Simulation summary

Cd$_{3}$ZnSe$_{4}$ [No. 38]
functional: HSE06 hybrid DFT
calculated direct band gap: 1.564 eV